First-principles data

According to DFT-HSE06, neutral antisite titanium on the niobium sublattice in NbSi2TiY2 [P-4m2, no. 115] (calculated in a cell of 24 atoms) (remark: doubtful: the cells may be in different spin or electronic states, so their differences needn't come from the stated change) has a spin polarisation near the Fermi level of 35.54 % and a net μ_spin per cell of 4.777 μB.
According to DFT-PBEsol, a (10-10)-cut slab of AlCCrTa (~8 Å thick, indexed on the ordered crystal's axes, outermost Al replaced by Si) has a spin polarisation near the Fermi level of -9.59 %.
According to DFT-PBEsol, an osmium atom occupying an iridium lattice site in CaIrO4 [P2_1/c, no. 14] (on 1 of 4 sublattice sites) (remark: doubtful: the cells may be in different spin or electronic states, so their differences needn't come from the stated change) has a spin polarisation near the Fermi level of 6.32 %, a net μ_spin per cell of 2.438 μB and a largest local magnetic moment (spin contribution) of 0.440 μB.
According to vdW-DF-cx, an iron atom occupying a rhodium lattice site in Co2NbRh [P4/mmm, no. 123] (on 1 of 8 sublattice sites) has a spin polarisation near the Fermi level of -5.10 %, a net μ_spin per cell of 2.893 μB and a largest local magnetic moment (spin contribution) of 1.626 μB.
At the r2SCAN+D3(BJ)-ATM level, neutral antisite vanadium on the hafnium sublattice in HfS6VZr [R3, no. 146] (calculated in a cell of 36 atoms) shows a spin polarisation near the Fermi level of 86.08 %, a net μ_spin per cell of 5.007 μB and a largest local magnetic moment (spin contribution) of 1.318 μB.
At the DFT-r2SCAN level, a (11-20)-oriented surface of CoCu2 [P-6m2, no. 187] (3.7 Å thick layer) (remark: doubtful) shows a spin polarisation near the Fermi level of -48.27 %.
At the DFT-r2SCAN level, Sc2Mn2CSi2 [I4/mmm] shows a spin polarisation near the Fermi level of 4.25 % and a largest local magnetic moment (spin contribution) of 1.007 μB.
At the SCAN+rVV10 level, B2CrMg2MnY4 [I4/mmm, no. 139] shows a spin polarisation near the Fermi level of -29.37 % and a largest local magnetic moment (spin contribution) of 3.489 μB.
At the MS0 level, a (110)-oriented surface of MnMoNbTa [P4mm, no. 99] (6.6 Å thick layer) (remark: doubtful) shows a spin polarisation near the Fermi level of -22.29 %.
According to DFT-PBEsol, a (100)-oriented surface of CeGe2Rh2 [I4/mmm, no. 139] (4.1 Å thick layer) (remark: doubtful) has a spin polarisation near the Fermi level of 49.08 % and a largest local magnetic moment (spin contribution) of 0.295 μB.
At the r2SCAN+rVV10 level, a palladium atom occupying a cobalt lattice site (site 3 of 3) in Co3Ta [I4/mmm, no. 139] (on 1 of 24 sublattice sites) shows a spin polarisation near the Fermi level of -63.52 % and a largest local magnetic moment (spin contribution) of 1.269 μB.
At the r2SCAN+D3(BJ) level, La4MoS2SeTe8 [Cm, no. 8] shows a spin polarisation near the Fermi level of -16.16 % and a largest local magnetic moment (spin contribution) of 1.028 μB.
At the HISS level, the (110) surface of Co3Al2Si [P4/mmm] (3.9 Å film) (remark: doubtful) shows a spin polarisation near the Fermi level of 45.24 %.
According to DFT-r2SCAN, a (11-20)-oriented surface of Co2Ga4IrNi [R-3m, no. 166] (4.1 Å thick layer) (remark: doubtful) has a spin polarisation near the Fermi level of 14.86 %.
At the mTASK level, an iron atom occupying a platinum lattice site in Au2Pt [I4/mmm, no. 139] (on 1 of 9 sublattice sites) shows a spin polarisation near the Fermi level of -17.30 % and a largest local magnetic moment (spin contribution) of 3.822 μB.
At the DFT-PBEsol level, a manganese atom occupying a magnesium lattice site in CsCl-type MgTb (25% Mn substitution) shows a spin polarisation near the Fermi level of -77.04 %, a net μ_spin per cell of 27.33 μB and a largest local magnetic moment (spin contribution) of 5.847 μB.
At the DFT (LDA) level, S4SnV [P2/c, no. 13] (remark: doubtful: differences from other cells or methods may come from unequal k-meshes, smearings or other settings) shows a spin polarisation near the Fermi level of 47.42 %.
According to DFT-HSE06, an isolated sheet of Co2NbTe3 [P2_1/m, no. 11] (1 layer thick) (remark: doubtful: differences from other cells or methods may come from unequal k-meshes, smearings or other settings) has a spin polarisation near the Fermi level of 12.05 %.
At the rVV10 level, the neutral hydrogen interstitial in MoNb2S8Zr [Imm2, no. 44] (calculated in a cell of 24 atoms) shows a spin polarisation near the Fermi level of -0.46 %.
At the DFT-r2SCAN level, the neutral iridium self-interstitial in Ir4La2Si3V [P-4m2, no. 115] (calculated in a cell of 30 atoms) (remark: doubtful: the cells may be in different spin or electronic states, so their differences needn't come from the stated change) shows a spin polarisation near the Fermi level of -1.20 % and a net μ_spin per cell of 1.477 μB.
At the DFT-PBEsol level, a neutral Pd vacancy (site 1 of 5) in HfMnPd14 [P4/mmm] (32-atom cell) shows a spin polarisation near the Fermi level of -0.82 %, a net μ_spin per cell of 9.733 μB and a largest local magnetic moment (spin contribution) of 3.952 μB.
At the DFT-r2SCAN level, Co3NiTaZr [R3m, no. 160] shows a spin polarisation near the Fermi level of -4.76 % and a largest local magnetic moment (spin contribution) of 1.457 μB.
According to DFT-HSE06, a titanium atom occupying a vanadium lattice site in Pd6TaV [P4/mmm, no. 123] (on 1 of 4 sublattice sites) (remark: doubtful: the average over energy may be far from the value at the Fermi level itself, and can even change the other way) has a spin polarisation near the Fermi level of 54.29 %.
At the TM level, neutral antisite copper on the thallium sublattice in CuN6O12PbTl2 [Fmmm, no. 69] (calculated in a cell of 44 atoms) (remark: doubtful: the average over energy may be far from the value at the Fermi level itself, and can even change the other way) shows a spin polarisation near the Fermi level of -46.36 %.